r2SCAN run on CrCuBaTe3 (P21/m, no. 11) finished: unit cell dimension a = 8.770 Å, b-axis length = 4.258 Å, unit cell dimension c = 9.644 Å, crystal density = 6.096 g cm⁻³, average distance from each atom to its closest neighbor = 2.822 Å, conventional unit cell angle β = 105.9 degrees
PBEsol run on Al2Co2RhIrTi2 (P-4m2, no. 115) finished: unit cell dimension a = 4.199 Å, unit cell dimension c = 5.936 Å
r2SCAN run on Co2RuMo3Si3 (P3m1, no. 156), Ga_Si (next to 3 Co, 3 Mo, 1 Ru and 3 Si), 1 in every 12 substituted finished: unit cell dimension a = 3.953 Å, unit cell dimension c = 9.905 Å, average nearest-neighbor distance at the 10-coordinate dopant site = 2.663 Å, lattice volume change on a per-atom basis = 0.497 %
HSE06 run on PbCO2Cl (C2/m, no. 12), B_C, 1 in every 8 substituted finished: unit cell dimension a = 6.046 Å, b-axis length = 5.996 Å, unit cell dimension c = 9.650 Å, average nearest-neighbor distance at the 2-coordinate dopant site = 1.294 Å, lattice volume change on a per-atom basis = 0.530 %